Computed values

1. Ti at the Σ5(001) twist GB in fcc Rh, substitutional at Rh site, 1.38 solute atoms/nm²: PBEsol + Landauer transport (remark: the same calculation in r2SCAN missed its lab check on pure metals' clean boundaries; may not be converged) ΔRA relative to the clean boundary 0.050 fΩ m², RA 0.472 fΩ m², mean electron reflectivity 52.7 %, Landauer conductance per unit area 1.118 ×10¹⁵ S/m²